First-principles data

PaSi₄N₇ (F4̄3m, cubic) | DFT-r2SCAN | total magnetic moment per atom 0.00 Bohr magnetons per atom
Nb₅C₆ (Cmmm, orthorhombic) | DFT-r2SCAN | total magnetic moment per atom 0.00 Bohr magnetons per atom
Ti₇N₈ (Cmmm, orthorhombic) | DFT-r2SCAN | total magnetic moment per atom 0.00 Bohr magnetons per atom
TiNiSi-type LaPtSn (Pnma, orthorhombic) | DFT-r2SCAN | total magnetic moment per atom 0.00 Bohr magnetons per atom
Cs₂LiCuTeSe (P4/nmm, tetragonal) | r2SCAN+rVV10 | total magnetic moment per atom 0.00 Bohr magnetons per atom
Cu₃AsSeS₃ (Cm, monoclinic) | DFT-r2SCAN | total magnetic moment per atom 0.00 Bohr magnetons per atom
Cu₃Ga₃Si₅P₈S₄ (P1, triclinic) | DFT-HSE06 | total magnetic moment per atom 0.00 Bohr magnetons per atom
BaBeO₂ (Cmce, orthorhombic) | DFT-r2SCAN | total magnetic moment per atom 0.00 Bohr magnetons per atom